First-principles data

According to scalar-relativistic Hartree-Fock, a neutral Cr atom interacting with a neutral Ge atom in vacuum (lowest electronic state found, classical scattering by the repulsive part of the potential, by centre-of-mass energy) (remark: not checked against measurements) has a momentum-transfer cross section (at 100 eV) of 3.78 Å², a momentum-transfer cross section (at 300 eV) of 2.28 Å², a momentum-transfer cross section (at 1000 eV) of 1.14 Å² and a momentum-transfer cross section (at 3000 eV) of 0.581 Å².
According to scalar-relativistic PBE0, a neutral Li atom interacting with a neutral Pd atom in vacuum (lowest electronic state found, classical scattering by the repulsive part of the potential, by centre-of-mass energy) (remark: not checked against measurements) has a momentum-transfer cross section (at 100 eV) of 1.91 Å², a momentum-transfer cross section (at 300 eV) of 1.02 Å², a momentum-transfer cross section (at 1000 eV) of 0.449 Å² and a momentum-transfer cross section (at 3000 eV) of 0.179 Å².
According to scalar-relativistic CCSD(T), an isolated pair of neutral Ar and Rh atoms (lowest electronic state found, classical scattering by the repulsive part of the potential, by centre-of-mass energy) (remark: not checked against measurements; less sure, as one determinant describes the pair poorly) has a momentum-transfer cross section (at 100 eV) of 3.85 Å², a momentum-transfer cross section (at 300 eV) of 2.39 Å², a momentum-transfer cross section (at 1000 eV) of 1.29 Å² and a momentum-transfer cross section (at 3000 eV) of 0.629 Å².
According to scalar-relativistic LDA, a neutral In atom interacting with a neutral Ta atom in vacuum (lowest electronic state found, classical scattering by the repulsive part of the potential, by centre-of-mass energy) (remark: not checked against measurements) has a momentum-transfer cross section (at 100 eV) of 5.39 Å², a momentum-transfer cross section (at 300 eV) of 3.48 Å², a momentum-transfer cross section (at 1000 eV) of 2.02 Å² and a momentum-transfer cross section (at 3000 eV) of 1.14 Å².
At the scalar-relativistic ωB97M-V level, a neutral Sc atom interacting with a neutral In atom in vacuum (lowest electronic state found, classical scattering by the repulsive part of the potential, by centre-of-mass energy) (remark: not checked against measurements) shows a momentum-transfer cross section (at 100 eV) of 4.53 Å², a momentum-transfer cross section (at 300 eV) of 2.67 Å², a momentum-transfer cross section (at 1000 eV) of 1.41 Å² and a momentum-transfer cross section (at 3000 eV) of 0.714 Å².
According to scalar-relativistic LDA, a neutral Ni atom interacting with a neutral Pb atom in vacuum (lowest electronic state found, classical scattering by the repulsive part of the potential, by centre-of-mass energy) (remark: not checked against measurements) has a momentum-transfer cross section (at 100 eV) of 4.64 Å², a momentum-transfer cross section (at 300 eV) of 3.01 Å², a momentum-transfer cross section (at 1000 eV) of 1.69 Å² and a momentum-transfer cross section (at 3000 eV) of 0.942 Å².
At the scalar-relativistic PBE0 level, an isolated pair of neutral Ti and Ru atoms (lowest electronic state found, classical scattering by the repulsive part of the potential, by centre-of-mass energy) (remark: not checked against measurements) shows a momentum-transfer cross section (at 100 eV) of 3.54 Å², a momentum-transfer cross section (at 300 eV) of 2.33 Å², a momentum-transfer cross section (at 1000 eV) of 1.34 Å² and a momentum-transfer cross section (at 3000 eV) of 0.684 Å².
At the scalar-relativistic LDA level, an isolated pair of neutral W atoms (lowest electronic state found, classical scattering by the repulsive part of the potential, by centre-of-mass energy) (remark: not checked against measurements) shows a momentum-transfer cross section (at 100 eV) of 4.86 Å², a momentum-transfer cross section (at 300 eV) of 3.41 Å², a momentum-transfer cross section (at 1000 eV) of 2.11 Å² and a momentum-transfer cross section (at 3000 eV) of 1.26 Å².